DFT results

Calculations on a neutral Pt-on-P antisite in BaPtP2 in P2/m (32-atom cell, from the pure elements) with vdW-DF2 (remark: doubtful: it includes the strain energy of another functional's geometry) yield a defect formation energy of 1.19 eV.
Calculations on a neutral vacant Ni site in cubic MoPtNi₄ in F-43m, cubic (24-site supercell, all Δμ = 0 relative to the elemental phases) with HSE06 hybrid DFT (remark: doubtful: it includes the strain energy of another functional's geometry) yield a defect formation energy of 0.23 eV.
Calculations on a neutral vacant Ta site in cubic Cs₂TaBr₆ in Fm-3m, cubic (36-site supercell, all Δμ = 0 relative to the elemental phases) with MACE-MPA-0 (machine-learned potential) yield a defect formation energy of 3.54 eV.
Calculations on a neutral native Ni interstitial in tetragonal BaNbNiAs₂ in I-4m2, tetragonal (25-site supercell, all Δμ = 0 relative to the elemental phases) with DFT-LDA (remark: doubtful: it includes the strain energy of another functional's geometry) yield a defect formation energy of -0.49 eV.
With optB88-vdW, we obtain for a neutral vacant Ti site (site 2 of 5) in orthorhombic HfTi₇C₂N₂ in Pmm2, orthorhombic (36-site supercell, all Δμ = 0 relative to the elemental phases) (remark: doubtful: it includes the strain energy of another functional's geometry) a defect formation energy of 3.87 eV.
Calculations on a neutral vacant Ni site in tetragonal IrPdNi₂Si₂ in P4mm, tetragonal (24-site supercell, all Δμ = 0 relative to the elemental phases) with DFT (PBEsol) yield a defect formation energy of 1.37 eV.
Calculations on a neutral Ru-on-Mg antisite (10-fold site) in monoclinic Mg₃Y₄Ru₂ in P2/m, monoclinic (36-site supercell, all Δμ = 0 relative to the elemental phases) with TM (remark: doubtful: it includes the strain energy of another functional's geometry) yield a defect formation energy of 0.59 eV.
With HSE06 hybrid DFT, we obtain for a neutral H interstitial in Ta3TiC3Si in Cm (24-atom cell, from the pure elements) (remark: doubtful: it includes the strain energy of another functional's geometry) a defect formation energy of 0.19 eV.
Calculations on a neutral vacant Pd site in tetragonal Pd₂Au in I4/mmm, tetragonal (27-atom supercell, Pd-rich conditions) with MS-PBEl (remark: doubtful: it includes the strain energy of another functional's geometry) yield a defect formation energy of 1.28 eV.
With DFT (PBEsol), we obtain for a neutral vacant Ce site in tetragonal CeRu₂Ge₂ in I4/mmm, tetragonal (25-site supercell, all Δμ = 0 relative to the elemental phases) a defect formation energy of 4.67 eV.
Calculations on a neutral As-on-Mn antisite in tetragonal ZnMnAsO in P4/nmm, tetragonal (32-site supercell, all Δμ = 0 relative to the elemental phases) with r2SCAN+rVV10 (remark: doubtful: it includes the strain energy of another functional's geometry) yield a defect formation energy of 3.26 eV.
With N12, we obtain for a neutral vacant O site (site 1 of 5) in triclinic Ba₂NiTe₄O₁₀Cl₂ in P-1, triclinic (38-site supercell, all Δμ = 0 relative to the elemental phases) (remark: doubtful: it includes the strain energy of another functional's geometry) a defect formation energy of 2.83 eV.
Calculations on a neutral Sr vacancy in SrAg2Si2 in I4/mmm (25-atom cell, from the pure elements) with rSCAN (remark: doubtful: it includes the strain energy of another functional's geometry) yield a defect formation energy of 4.00 eV.
With HSE06 hybrid DFT, we obtain for a neutral native Hf interstitial in rhombohedral MgHfO₃ in R-3, rhombohedral (40-site supercell, all Δμ = 0 relative to the elemental phases) (remark: doubtful: it includes the strain energy of another functional's geometry) a defect formation energy of 7.17 eV.
Calculations on a neutral vacant U site in tetragonal U₂W in I4/mmm, tetragonal (27-atom supercell, W-rich conditions) with r2SCAN meta-GGA yield a defect formation energy of 2.48 eV.
With SevenNet-l3i5 (machine-learned potential), we obtain for a neutral Mn-on-Pt antisite (site 1 of 4) in tetragonal La₂MnPt₉ in P4/mmm, tetragonal (24-site supercell, all Δμ = 0 relative to the elemental phases) a defect formation energy of 0.52 eV.
Calculations on a neutral Sr vacancy in SrCa6Mg2 in P4/mmm (36-atom cell, from the pure elements) with BEEF-vdW (remark: doubtful: it includes the strain energy of another functional's geometry) yield a defect formation energy of 2.02 eV.
Calculations on a neutral vacant Hf site in orthorhombic Hf₂Ti₂Al₃ in Cmmm, orthorhombic (28-site supercell, all Δμ = 0 relative to the elemental phases) with HSE06 hybrid DFT (remark: doubtful: it includes the strain energy of another functional's geometry) yield a defect formation energy of 4.09 eV.
Calculations on a neutral vacant Au site (next to 1 Au, 1 Cu and 6 Sn) in trigonal AuCuInSn₃ in P3m1, trigonal (36-site supercell, all Δμ = 0 relative to the elemental phases) with r2SCAN+SOC (remark: doubtful: it includes the strain energy of another functional's geometry) yield a defect formation energy of 0.60 eV.
Calculations on a neutral native Y interstitial in tetragonal Y₄SnBi₂ in I-42d, tetragonal (28-site supercell, all Δμ = 0 relative to the elemental phases) with AM05 (remark: doubtful: it includes the strain energy of another functional's geometry) yield a defect formation energy of 2.59 eV.
With MACE-MPA-0 (machine-learned potential), we obtain for a neutral Sb-on-In antisite (site 5 of 5) in monoclinic In₅Ga₂As₃Sb₄ in Cm, monoclinic (42-site supercell, all Δμ = 0 relative to the elemental phases) a defect formation energy of 0.88 eV.
Calculations on a neutral Sr-on-Ag antisite (site 3 of 3) in tetragonal SrAg₆As₂ in P4/mmm, tetragonal (36-site supercell, all Δμ = 0 relative to the elemental phases) with optB88-vdW (remark: doubtful: it includes the strain energy of another functional's geometry) yield a defect formation energy of -0.43 eV.
Calculations on a neutral vacant U site in cubic UAs in Pm-3m, cubic (32-atom supercell, As-rich conditions) with DFT (PBEsol) yield a defect formation energy of -0.44 eV.
With r2SCAN meta-GGA, we obtain for a neutral Ge-on-Si antisite (site 1 of 3) in monoclinic Sn₇Ge₆Si₃ in Pm, monoclinic (32-site supercell, all Δμ = 0 relative to the elemental phases) a defect formation energy of -0.13 eV.
Calculations on a neutral Rh-on-Mg antisite in cubic MgTiIrRh in F-43m, cubic (32-site supercell, all Δμ = 0 relative to the elemental phases) with PET-OMAD-S (machine-learned potential) yield a defect formation energy of 1.64 eV.
With PET-MAD-S 1.6 (machine-learned potential), we obtain for a neutral Ir vacancy (site 2 of 2) in Mg3Ir2ZnSi2 in P3m1 (32-atom cell, from the pure elements) a defect formation energy of 3.65 eV.
With HSE06 hybrid DFT, we obtain for a neutral vacant Eu site in hexagonal EuAgP in P6₃/mmc, hexagonal (24-site supercell, all Δμ = 0 relative to the elemental phases) (remark: doubtful: it includes the strain energy of another functional's geometry) a defect formation energy of 3.74 eV.
With WC, we obtain for a neutral Ca-on-In antisite in orthorhombic Ca₅InSi₂ in Fmmm, orthorhombic (32-site supercell, all Δμ = 0 relative to the elemental phases) (remark: doubtful: it includes the strain energy of another functional's geometry) a defect formation energy of 2.13 eV.
With MACE-MPA-0 (machine-learned potential), we obtain for a neutral vacant Si site (site 3 of 4) in orthorhombic Si₇C₅Ge₂ in Imm2, orthorhombic (28-site supercell, all Δμ = 0 relative to the elemental phases) a defect formation energy of 0.59 eV.
With r2SCAN meta-GGA, we obtain for neutral Cu at an interstitial site in orthorhombic CsKAgSb in Ama2, orthorhombic (32-site supercell, all Δμ = 0 relative to the elemental phases) (remark: doubtful) a defect formation energy of 1.98 eV.
With PET-OMat-S (machine-learned potential), we obtain for a neutral Fe-on-Al antisite (14-fold site) in monoclinic ZrFe₄Al₈ in C2/m, monoclinic (26-site supercell, all Δμ = 0 relative to the elemental phases) a defect formation energy of 0.62 eV.
Calculations on a neutral O interstitial in Ga4Al3As7 in C2 (28-atom cell, from the pure elements) with DFT (PBEsol) yield a defect formation energy of -1.76 eV.